1. 4H-SiC, fluorine–gallium defect pair (F$_{i}$–Ga$_{Si}$), 4H polytype, charge -1, spin 1/2, on the hexagonal site of Si, about C1 symmetry, nucleus: Si with 1 F at 1.79 Å and 4 C at 1.89 to 1.94 Å, 1.89 Å from the atom with the most spin: r2SCAN on HSE06 geometries (remark: this charge is never the stable one) Voronoi spin population of the atom -0.009 electrons
2. one adsorbed Pb atom on the bare (100) surface of TaC: r2SCAN+rVV10 (remark: this method missed its lab check on metal adatoms) atomic adsorption energy with respect to the isolated atom (negative means binding) -3.156 eV
3. bare Ir(111), ordered monolayer of the carboxylic acid C9H18O2 (R-COOH → RCOO* + ½ H2, R = octyl), 5.24 molecules per nm², 1 per cell: rev-vdW-DF2 (remark: this kind of calculation missed its lab check) d$_{SAM}$ (top uncoated-surface atom to top adsorbate atom, excl. H) 12.1 Å
4. In-Ga-Zn oxide (amorphous, 4:1:1 metal atomic ratio), In atom (with a share of the trapped electrons; neighbours O at 2.09, 2.13 and 2.16 Å; nearest metal In at 2.85 Å; 2.69 Å from the defect) at interstitial H (charge -1; as a hydroxyl; nearest metals Ga at 2.4 Å, In at 2.7 Å, In at 2.7 Å, In at 2.9 Å and In at 3.1 Å): HSE06 on r2SCAN geometries (remark: such values missed their lab check, which had only other elements; a learned potential made the glass; metals trap two of the electrons, and in HSE06 such forms are almost never as stable as charge +1; includes a lasting rearrangement of the glass) QCC C_Q for In-115 -335 MHz, electric-field-gradient (EFG) asymmetry η 0.57
5. nitrogen substituting for oxygen together with added hydrogen near the amorphous Al$_{2}$O$_{3}$/amorphous InGa$_{3}$Zn$_{2}$O$_{8}$ interface, 0.2 Å into the a-InGa$_{3}$Zn$_{2}$O$_{8}$ from interface 1: r2SCAN meta-GGA (remark: one site in one model; not checked against measurements) E$_{b}$(H) at constant q = 0 (vs. free H atom, E$_{b}$ > 0 means bound) 4.53 eV, hydrogen binding energy (positive when bound, relative to the free atom) for E$_{F}$ at the bottom of the conduction band of amorphous InGa$_{3}$Zn$_{2}$O$_{8}$ 4.41 eV
6. transition state for the insertion reaction SiHCl$_{3}$ + GeH$_{2}$ → GeH$_{3}$SiCl$_{3}$ in the gas phase, singlet-state reaction: ωB97X-D3(BJ) unsigned imaginary frequency ν$_{i}$ 116 cm⁻¹, Hirshfeld group charge Q of the atoms originating from the first reactant -0.01 e
7. diamond (C), carbon–silicon defect pair (C$_{i}$–Si$_{C}$), ground-state configuration in each charge state: DD-r2SCAN P$_{min}$ (q = 0), lowest principal value of the elastic dipole tensor P$_{ij}$ (P > 0 for expansion) 37.6 eV, median of the three elastic dipole tensor eigenvalues for the defect with charge 0 (positive when the crystal tends to expand) 42.9 eV, maximum eigenvalue of the elastic dipole tensor P$_{ij}$ for q = 0 (positive = expansive) 89.3 eV
8. bare Au(111), ordered monolayer of the amine C4H11N (R-NH2 → RNH2*, R = butyl), 5.49 molecules per nm², 2 per cell: BEEF-vdW on rev-vdW-DF2 geometries (remark: not checked against measurements; without the herringbone reconstruction) substrate work function before coating 5.37 eV
9. rhombohedral YOF (R$\bar{3}$m, No. 166), bromine incorporated on the oxygen sublattice: r2SCAN meta-GGA unpaired-spin count for q = +1 0.0, unpaired-spin count for q = 0 1, unpaired-spin count for q = -1 0.0
10. In-Ga-Zn oxide (amorphous, 5:1:3 metal atomic ratio), O atom (bonded to 2 In and 2 Zn; 3.69 Å from the defect) at interstitial H (charge -1; as a hydroxyl; nearest metals Ga at 2.3 Å, Zn at 2.4 Å, In at 2.7 Å, Zn at 2.8 Å and In at 2.9 Å): LAK on r2SCAN geometries (remark: such values missed their lab check; a learned potential made the glass; it may ionize in a larger cell; metals trap two of the electrons, and in HSE06 such forms are almost never as stable as charge +1; includes a lasting rearrangement of the glass) ¹⁷O quadrupolar coupling constant C_Q 2.34 MHz
11. bare β-Si3N4(10-10), O atom (bonded to C) of intact adsorbed CO, coverage 0.76 per nm²: HSE06 ΔSCF on r2SCAN+rVV10 geometries (remark: its lab check passed, but had no case like this; a bond of the surface opens; less sure, as electrons probably drifted into a level that the hole pulls down) O 1s binding energy (referenced to the vacuum level of the adsorbate-free surface, calibrated to one measured line) 537.27 eV
12. HfO$_{2}$ on InGa$_{3}$Zn$_{2}$O$_{8}$ (both amorphous), Hf atom (bonded to 6 O at 1.98 to 2.22 Å; 2.0 Å from the defect's centre; at the interface) at an O vacancy with added 2 H (charge +4; 1.0 Å into the amorphous HfO2 from the interface) in a stack: PBEsol ΔSCF on HSE06 geometries (remark: atoms' shifts narrowly missed their lab check; one small model of the interface; includes a wider rearrangement of the stack; the passivant doesn't stay bonded at the defect; the frozen core made Hf's shifts 21% too large in test molecules) Hf 4f chemical shift relative to the same atom in the absence of the defect 0.88 eV, contribution of initial-state effects to the hafnium 4f XPS shift compared with the same atom without the defect 0.81 eV, final-state contribution to the Hf 4f core-level shift relative to the same atom without the defect 0.07 eV
13. hydroxylated monoclinic ZrO2(-111), with 4.5 bridging OH per nm², reaction O-H* + HfCp(NMe2)3 → O-Hf(C5H5)(NMe2)2* + HNMe2 (first ligand exchange), 1.33 nm² cell: HSE06-D3(BJ)//r2SCAN+rVV10 (remark: not checked against measurements) overall reaction energy ΔE (isolated reactants → isolated products) -2.44 eV, net energy change from isolated reactants to isolated products at the most favorable site examined -2.49 eV, reaction energy ΔE$_{r}$ before product desorption, referenced to the separated reactants -2.60 eV, desorption energy of the gaseous byproduct 0.16 eV
14. CH3CH(CH3)OH adsorbed on Rh(111) precovered with 1.3 hfac per nm², 1.57 nm² cell, hfac: hexafluoroacetylacetonate: rev-vdW-DF2 (remark: this method missed its lab check on clean surfaces) E$_{ads}$ (negative if bound) -1.34 eV
15. reaction TiCpCl3* → Ti(cyclo[CCHCHCHCH])Cl3* + H* on Si-terminated C54-TiSi2(111) precovered with 8.8 Si per nm², in-plane cell area 1.36 nm²: harmonic transition-state theory on r2SCAN+rVV10//rev-vdW-DF2 (remark: the same calculation in rev-vdW-DF2 missed its lab check on clean surfaces' barriers; the barrier may be far too high, as the top wasn't joined to the reactant; no saddle, as the path falls straight to the products; may be too fast, as any rise to the separated fragments isn't counted) log10(k$_{1}$/s⁻¹), forward step, T = 200 °C 2.9, log10(k$_{1}$/s⁻¹), forward step, T = 300 °C 4.5, log10(k$_{1}$/s⁻¹), forward step, T = 400 °C 5.7, log10 of the reactive sticking coefficient at 300 °C -7.9
16. reaction Cu(hfac)(cod)(g) + 11/2 O3(g) → Cu(s) + cod(g) + 5/4 CF4(g) + 15/4 CO2(g) + 11/2 O2(g) + HF(g), cod: 1,5-cyclooctadiene, hfac: hexafluoroacetylacetonate: ωB97M-V with measured sublimation enthalpies (remark: this method missed its lab check) Δ$_{r}$H(298 K) -23.55 eV
17. O vacancy near the interface of an amorphous SiO$_{2}$ layer on a MoS$_{2}$ monolayer, 4.5 Å into the amorphous SiO2 from interface 1, total charge 0, reaction: Si-Si + H2O → Si-OH + H-Si: HSE06+D3(BJ) (remark: one path at one site in one model; may include a change elsewhere in the stack; not checked against measurements) energy of the transition state with respect to the neutral site plus free H$_{2}$O 1.63 eV
18. diffusion of the pair of substitutional P and a vacancy on Ni sites along the Σ5 (310)[001] symmetric tilt grain boundary in CsCl-type NiAl: DFT (PBEsol) (remark: not checked against measurements; a lower path may exist) migration barrier along [001] 1.24 eV
19. wurtzite AlN, lithium incorporated on the aluminum sublattice, net spin moment: 1 μB for charge -1, 0 μB for charge -2: HISS (remark: such values missed their lab check) vertical photoluminescence energy for electron capture at charge -1 3.32 eV, E$_{opt}$ (vertical), electron photoionization to the conduction band from charge -2 5.29 eV, vertical PL energy, valence band hole captured by the defect at q = -2 1.32 eV, Franck-Condon photoionization energy for hole release from charge -1 3.29 eV
20. In-Ga-Zn oxide (amorphous, 2:1:2 metal atomic ratio), O atom (of a hydroxyl; neighbours Zn at 1.99 Å (which has 4 O), Ga at 2.05 Å (6 O), Zn at 2.08 Å (5 O); H at 0.969 Å; 0.97 Å from the defect) at interstitial H (charge +1; as a hydroxyl; nearest metals Zn at 2.3 Å, Ga at 2.5 Å, Zn at 2.5 Å, In at 2.7 Å and Ga at 2.9 Å): HSE06 on r2SCAN geometries (remark: such values missed their lab check; a learned potential made the glass) ¹⁷O quadrupolar coupling constant C_Q -6.76 MHz, electric-field-gradient (EFG) asymmetry η 0.69
21. ($\bar{1}$11) surface of hydroxylated monoclinic HfO$_{2}$, 2.3 bridging and 2.3 terminal OH/nm², etch step *Hf + *OH + HF(g) + HF(g) → *Hf-F + HF(g) + H2O(g) (HF turning OH into H2O, with a second HF as the proton's relay), surface area of 1.31 nm² per cell: rev-vdW-DF2//r2SCAN+rVV10 (remark: not checked against measurements) overall reaction energy, separated reactants to separated products -0.19 eV, minimum ΔE$_{rxn}$ over the sites sampled (separated reactants → separated products) -0.52 eV, ΔE from separated reactants to adsorbed products, prior to desorption -2.36 eV
22. gaseous WO2(OtBu)2, name: bis(tert-butoxo)dioxotungsten: binary-encounter-Bethe (BEB) theory on Hartree-Fock orbitals with an ωB97M-V threshold (remark: not checked against measurements) maximum total EI cross section 28.3 Å², peak position of the electron-impact ionization cross section 86 eV
23. GaN(0001), with NH2 on three in four of the top Ga atoms and NH3 on the rest, after replacing 1.0 NH2 per nm² by Cl, reaction NH2(surface) + 1/2 Cl2(g) → Cl(surface) + 1/2 N2(g) + H2(g), 1.05 nm² cell: RPBE//r2SCAN+rVV10 (remark: not checked against measurements; the polar slab has an unscreened field) mean differential reaction energy over the range from zero to this coverage -1.36 eV
24. substitutional Ga on the Si site near the interface of Si$_{3}$N$_{4}$ on the polar faces of Al$_{0.25}$Ga$_{0.75}$N, a-Si$_{3}$N$_{4}$, 1.7 Å from interface 1 on metal-polar Al$_{0.25}$Ga$_{0.75}$N(0001), site with 4 N neighbours: HSE06 hybrid DFT (remark: one site in one model; involves a charge at which the stack's own anions bond to each other; this method missed its lab check) effective correlation energy U_eff at charge state 0 0.31 eV
25. elementary step I2* → 2 I* on CoSi$_{2}$(110) with mixed Co/Si termination: harmonic transition-state theory on optB88-vdW//rev-vdW-DF2 (remark: the same calculation in rev-vdW-DF2 missed its lab check on barriers; no saddle, as the path falls straight to the products; a reactant or product has no intact minimum) log₁₀(k_−1/s⁻¹), reverse step, per site with θ = 1 for each reacting adsorbate, T = 300 °C -2.8
26. ZrO$_{2}$ (Pca2₁) doped with Ce at 12.5% of the cation sublattice, ε = -2% (biaxial), (111) film, Zr$_{28}$Ce$_{4}$O$_{64}$ SQS supercell, uniform P reversal along the tetragonal-mediated path: DFT-LDA (remark: not checked against measurements) ferroelectric switching barrier 20.5 meV per formula unit, energy offset of the reversed-polarization state from the starting state, without dopant migration 11.2 meV per formula unit, spontaneous polarisation along c, taken as half the switched charge 51.4 μC/cm²
27. O vacancy with 2 added F atoms near the amorphous HfO$_{2}$/amorphous SiO$_{2}$ interface, 2.0 Å into the a-HfO$_{2}$ from interface 1: r2SCAN meta-GGA (remark: one site in one model; the defect moves or rebonds away from this site; a lower structure may be missing; not checked against measurements) E$_{b}$ relative to 2 free F atoms (positive if bound), at fixed charge q = +2 6.60 eV, total binding energy with respect to 2 isolated F atoms (positive = stable), Fermi level at the a-HfO$_{2}$ valence band edge 6.60 eV, E$_{b}$ relative to 2 free F atoms (positive if bound), E$_{F}$ at midgap of a-HfO$_{2}$ 10.48 eV
28. In-Ga-Zn oxide (amorphous, 5:1:6 metal atomic ratio), O atom (bonded to 1 In and 3 Zn at 1.97 to 2.10 Å), melt-quench model no. 5, without defects: r2SCAN with semicore states (remark: such values missed their lab check; a learned potential made the glass) ¹⁷O quadrupolar coupling constant C_Q -2.88 MHz
29. clean Al(111) surface, surface Al atom (bonded to 6 Al, and to O of the adsorbate; 0.4 Å above the adsorbate-free surface's top heavy atom) beside intact adsorbed AlMe2(OiPr), θ = 0.91 nm⁻²: r2SCAN on r2SCAN+rVV10 geometries ground-state partial charge on Al from Bader analysis 0.79 e, Q$_{Bader}$ of Al (final state, incl. core-hole charge) -0.41 e
30. amorphous Ga-Zn-O with Ga:Zn = 1:1, O atom (bonded to 2 Ga and 1 Zn; 2.81 Å from the defect) at an O vacancy holding one H (charge -1; as H on metal; the missing O was bonded to 2 Ga and 1 Zn; nearest metals Ga at 1.7 Å, Ga at 2.0 Å, Zn at 2.2 Å, Ga at 3.6 Å and Ga at 3.6 Å): LAK on r2SCAN geometries (remark: such values missed their lab check; a learned potential made the glass; metals trap two of the electrons) ¹⁷O quadrupolar coupling constant C_Q 4.38 MHz
31. dissociation of adsorbed SiH$_{3}$CH$_{3}$ into adsorbed SiH$_{2}$CH$_{3}$ and adsorbed H on the Si-terminated (011) surface of PtSi (b < a < c setting) precovered with 5.1 F per nm², in-plane cell area 1.58 nm²: r2SCAN+rVV10//rev-vdW-DF2 (remark: the same calculation in rev-vdW-DF2 missed its lab check on clean surfaces' barriers) reverse activation barrier from the separately adsorbed products 0.43 eV
32. metal-insulator-metal stack (amorphous Al$_{2}$O$_{3}$, Mo(110) electrodes, O excess of 6.2 atoms/nm²), Mo atom (bonded to 1 O at 2.19 Å, 9 Mo at 2.61 to 3.12 Å and 1 Y at 3.46 Å; bonded to the added Y; in the electrode's outer plane) at Y on Al's site (2.4 Å into the amorphous Al2O3 from the electrode's outer plane) in a stack: PBEsol ΔSCF on r2SCAN geometries (remark: atoms' shifts narrowly missed their lab check; one small model of the interface; the stack has a lower, rebuilt form) Mo 3d chemical shift relative to the same atom in the absence of the defect -0.12 eV, contribution of initial-state effects to the molybdenum 3d XPS shift compared with the same atom without the defect -0.10 eV, final-state contribution to the Mo 3d core-level shift relative to the same atom without the defect -0.02 eV